Simulation summary

| compound | space group | system | method | smallest-magnitude principal component of the carbon-13 HFC tensor [MHz] | intermediate-magnitude principal value of the ¹³C hyperfine tensor [MHz] | ¹³C hyperfine tensor eigenvalue with the largest absolute value [MHz] | core-polarization contribution to the ¹³C isotropic hyperfine coupling constant [MHz] |
|---|---|---|---|---|---|---|---|
| 4H-SiC | P63mc | Ag on Si's site, 4H polytype, charge +1, spin 1, on the hexagonal site of Si, about C1 symmetry, nucleus: C with 4 Si at 1.87 to 1.89 Å, 2.9 Å from the atom with the most spin | HSE06 | 5.13 | 5.23 | 12.3 | -2.42 |